| crystal | space group | method | formation energy [eV per atom] |
|---|---|---|---|
| CsRuO3 | Pbcm | DFT-r2SCAN | -1.20 |
| KB5C | P4mm | DFT-r2SCAN | -0.20 |